First-principles data

When PbBiSbO6 in P-31c, no. 163 is calculated with r²SCAN shifted to the HSE06 gap, the ordinary index no at 589 nm (E ⊥ c) is 2.36 and the refractive index n in the crystallographic c direction at λ = 589 nm is 2.33.
We ran DFT-r2SCAN on Ir2HfAl in I4/mmm, no. 139 (remark: metallic, and in good metals electrons carry most of the heat) and found that its electronic thermal conductivity κe at room temperature estimated using the Wiedemann-Franz law is 63 W m-1 K-1, its K/μ is 2.05, its speed of sound (longitudinal) is 4.98 km s⁻¹, its vt is 2.71 km s⁻¹, its average sound speed v_avg is 3.02 km s⁻¹, its Debye temperature TD is 360 K and its minimum lattice thermal conductivity κ_min is 0.93 W m-1 K-1.
When Sc4In5 in I4/mmm, no. 139 is calculated with DFT-r2SCAN, the distance between nearest indium atoms is 3.08 angstrom and the distance between the nearest scandium and indium atoms is 3.10 angstrom.
We ran DFT-r2SCAN on CrNiAs2 in Pnnm, no. 58 and found that its distance between the nearest nickel and arsenic atoms is 2.42 angstrom and its distance between the nearest chromium and arsenic atoms is 2.49 angstrom.